HSE06 run on CuAu-ordered Ga0.5Al0.5N, +0.8% biaxial strain in the (001) plane finished: calculated bandgap energy = 4.14 eV
HSE06@PBE run on cubic strontium fluoride, -2.4% biaxial strain in the (001) plane finished: calculated bandgap energy = 9.15 eV